CuNbMoO6 in P21 | hybrid DFT (HSE06) | calculated direct band gap 1.68 eV
Ba4Cu5Ag in C2/m | DFT (r2SCAN) (remark: the magnetic order is undecided) | total magnetic moment per atom 0.04 μB per atom
ordered In0.125Al0.875Sb in C2 | r2SCAN+rVV10 | bulk modulus 56 GPa
CsY21Ni14Si14Cl14 in P-3 | r2SCAN+rVV10 | ΔE_f -1.42 eV/atom
Nb3V7O20 in P1 | DFT (r2SCAN) | ΔE_f -2.74 eV/atom
W3ZrCs2O12 in P4332 | DFT (r2SCAN) | total magnetic moment per atom 0.00 μB per atom
Ca3Y2S6 in C2/m | DFT (r2SCAN) | ρ_calc 3.03 g/cm³ | E_hull (compound itself excluded from the hull) 15 meV/atom | cohesive energy of the solid 5.35 eV/atom
Y2O4 in C2/m | DFT (r2SCAN) | ρ_calc 5.19 g/cm³ | E_hull (compound itself excluded from the hull) 3 meV/atom | cohesive energy of the solid 6.48 eV/atom
Zn2Li3SbO6 in C2/m | r2SCAN+rVV10 | ρ_calc 5.38 g/cm³ | E_hull (compound itself excluded from the hull) 5 meV/atom | cohesive energy of the solid 4.25 eV/atom
Hf3N4(001) in Cmcm | DFT (r2SCAN) | specific surface energy 1.53 J m-2
rock salt MgSe | DFT (LDA) | shear modulus 47 GPa | E-modulus 115 GPa
Pb8Tc2O11 in P4/nnc | DFT (r2SCAN) | V/N 20.5 Å^3/atom
PaYO4 in Fd-3m | SCAN | ρ_calc 8.22 g/cm³
TaSbO5 in Cc, neutral oxygen vacancy, O-rich conditions | hybrid DFT (HSE06) | ΔE_f 2.60 eV
MgYLa2O5Cl in Pcca | r2SCAN+rVV10 | elongation of the crystal's equilibrium form 1 | degree of flatness of the equilibrium particle shape 3.2 | largest {hkl} Wulff area fraction 61 % | weighted surface energy of the Wulff shape 0.65 J m-2 | energy of formation for a particle 5 nanometres in size -3.370 eV/atom | particle sphericity from the Wulff construction 0.73
Al2MgLi(213) in I4/mmm | DFT (r2SCAN) | specific surface energy 0.81 J m-2